Computed values

1. Bi₂Sr₂S₅ [C2/m, monoclinic]: DFT (r2SCAN) mean electronic dielectric constant ε∞ 8.267, static refractive index n(0) averaged over directions 2.875
2. RbK₃Ge₂As₄ [Cm, monoclinic], -1% uniaxial strain along [100]: DFT (r2SCAN) (remark: doubtful) mean electronic dielectric constant ε∞ 6.046, static refractive index n(0) averaged over directions 2.459
3. YKS₂ [P3̄m1, trigonal]: DFT-PBEsol (remark: doubtful: it relaxed to a cell whose proportions differ from the given one's by over 8%) mean electronic dielectric constant ε∞ 4.923, static refractive index n(0) averaged over directions 2.219, double refraction (ne − no) -0.284
4. SnO₂ [Pbca, orthorhombic]: DFT-PBEsol (remark: doubtful) mean electronic dielectric constant ε∞ 5.688, static refractive index n(0) averaged over directions 2.385; vs observed: SnO2 (cassiterite, P42/mnm): refractive index = 2.045 (single crystal, at 589 nm, mean of principal indices); SnO2 (rutile, P42/mnm): electronic permittivity = 4
5. Sr3W2O9 [R-3m]: SOGGA11 mean electronic dielectric constant ε∞ 4.514, static refractive index n(0) averaged over directions 2.125, double refraction (ne − no) -0.119
6. Na2SiN2 [C2/m]: DFT (r2SCAN) (remark: doubtful) mean electronic dielectric constant ε∞ 4.137, static refractive index n(0) averaged over directions 2.034
7. Zn3SeTeS [Cc]: DFT (r2SCAN) mean electronic dielectric constant ε∞ 6.638, static refractive index n(0) averaged over directions 2.576
8. In₂CaO₄ [P2₁/m, monoclinic]: r2SCAN+D4 mean electronic dielectric constant ε∞ 3.791, static refractive index n(0) averaged over directions 1.947
9. Ga₄Ca₂Se₅S₃ [P1, triclinic]: DFT-PBEsol mean electronic dielectric constant ε∞ 6.913, static refractive index n(0) averaged over directions 2.629
10. scheelite-type CaMoO4 [I41/a], +2% uniaxial strain along [001]: DFT (LDA) mean electronic dielectric constant ε∞ 3.994, static refractive index n(0) averaged over directions 1.999, double refraction (ne − no) 0.008; vs observed: unstrained CaMoO4 (I41/a): refractive index = 1.97; unstrained CaMoO4 (powellite, I41/a): size of the birefringence = 0.011 (at 589 nm)
11. Cs2SeI4 [I4/mmm]: SOGGA mean electronic dielectric constant ε∞ 3.767, static refractive index n(0) averaged over directions 1.941
12. Ca2MgCdO4 [Cmmm]: DFT-PBEsol mean electronic dielectric constant ε∞ 4.428, static refractive index n(0) averaged over directions 2.104
13. K₄IBrCl₂F₄ [Amm2, orthorhombic], -4.5% biaxial strain in the (001) plane, other dimensions held: GAM mean electronic dielectric constant ε∞ 2.720, static refractive index n(0) averaged over directions 1.649
14. LaAgOSe [P4/nmm], +2% uniaxial strain along [001], other dimensions held: DFT-PBEsol (remark: doubtful) mean electronic dielectric constant ε∞ 7.851, static refractive index n(0) averaged over directions 2.802
15. Sr2Si2AsP3 [C2]: DFT (r2SCAN) mean electronic dielectric constant ε∞ 8.706, static refractive index n(0) averaged over directions 2.950
16. Ca₅P₈ [C2/m, monoclinic]: DFT (r2SCAN) mean electronic dielectric constant ε∞ 8.345, static refractive index n(0) averaged over directions 2.889